Calculations on silicon substituting for nickel at the Σ3 (111)[1-10] symmetric tilt grain boundary in fluorite NiSi2 (antisite coverage of 1 atom per 0.88 nm²) with RPBE (remark: not checked against measurements) yield an energy change on moving the solute from a substitutional site in bulk NiSi2 to the most stable segregation site of -0.84 eV.